Simulation summary

| Compound | Symmetry | Theory | r2SCAN distance in energy of the closest Weyl or Dirac crossing from the Fermi level [eV] | Δk of the Weyl points nearest EF (r²SCAN) [Å⁻¹] |
|---|---|---|---|---|
| W2N3H | P63/mmc | r²SCAN with spin-orbit coupling | 0.04 | 0.00 |